Simulation summary

SnGe9 in R3m, Ga substituting for Sn, 1 in 4; vdW-DF-cx (remark: doubtful: it includes the strain energy of another functional's geometry); substitution energy -0.32 eV
PtRhRu$_{2}$ in No. 156, Ru-site Co ($\mathrm{Co_{Ru}}$) (next to 3 Pt and 9 Ru), 25% Co doping; revPBE; density of states within about 0.4 eV of the Fermi energy 1.244 states/eV per atom; near-E$_{F}$ spin polarization -5.40 %; total spin moment m$_{s}$ of the cell 2.064 Bohr magnetons; largest single-site spin moment (m$_{max}$) 1.651 Bohr magnetons